With HSE06 on r²SCAN+rVV10 geometries, we obtain for a vacuum-separated ZrO₂ (1̄01) slab containing 7 cation layers and constructed from the monoclinic structure (space group P21/c) (clean surface) (remark: this method missed its lab check; the k-mesh can miss a band edge) a bulk-referenced ionization potential (average of the two surfaces) of 7.34 eV.
With r²SCAN+rVV10, we obtain for a freestanding HfO₂ membrane with (111) faces and 4 cation layers, derived from the polar oIII polymorph (Pca2_1) (polar along c, 1×2 lateral cell, O²⁻ excess on the positive face and equal deficit on the negative face, each 1 per 90 Å²) (remark: the same calculation in HSE06 missed its lab check; the k-mesh can miss a band edge) a bulk-based ionization potential (IP) of the positive polar face of 7.64 eV and an IE from the bulk valence band edge (P⁻ face) of 7.28 eV.